Calculated properties

compound & system & theory & remark & decadic logarithm of the reactive sticking coefficient at 300 °C in the absence of blocking by the layer \\
\hline
the reaction Sc(Me-amd)Cp2* → ScCp2* + Me-amd* on Al/Sc-terminated Al3Sc(111) precovered with 6.9 H per nm² & 2.03 nm² cell, Me-amd: N,N'-dimethylacetamidinate & harmonic transition-state theory on rev-vdW-DF2 & this method missed its lab check on clean surfaces' barriers; the search may have missed a lower arrangement of the layer; any barrier to entering the layer is left out; only an estimate, as no saddle converged; may be too fast, as any rise to the separated fragments isn't counted; further bonds break past the saddle & -9.6 \\
the reaction Ru(EtCp)(dmpd)* → Ru(cyclo[C(CH2CH3)CCHCHCH])(dmpd)* + H* on Ru(10-15) precovered with 5.9 CO per nm² & 1.69 nm² cell, dmpd: 2,4-dimethylpentadienyl & harmonic transition-state theory on r2SCAN+rVV10//rev-vdW-DF2 & the same calculation in rev-vdW-DF2 missed its lab check on clean surfaces' barriers; the barrier may be too high, as the path starts above the reactants' lowest state; any barrier to entering the layer is left out; may be too fast, as any rise to the separated fragments isn't counted & 0.0 \\
the reaction MoF5* → MoF4* + F* on Mo(110) precovered with 10.7 O per nm² & 1.12 nm² cell & harmonic transition-state theory on r2SCAN+rVV10//rev-vdW-DF2 & the same calculation in rev-vdW-DF2 missed its lab check on clean surfaces' barriers; the layer has a lower arrangement that the search missed; the barrier may be too high, as the path starts above the reactants' lowest state; the layer rearranges into a higher form than its reference, and a lower one may exist; may be too fast, as any rise to the separated fragments isn't counted & 0.0 \\
the reaction Ir(MeCp)(cod)* → Ir(cod)* + (MeCp)* on Ir(111) precovered with 1.2 (MeCp) per nm² & 1.61 nm² cell, cod: 1,5-cyclooctadiene & harmonic transition-state theory on RPBE//rev-vdW-DF2 & the path may rise further; any barrier to entering the layer is left out; only an estimate, as no saddle converged; may be too fast, as any rise to the separated fragments isn't counted & -27.8 \\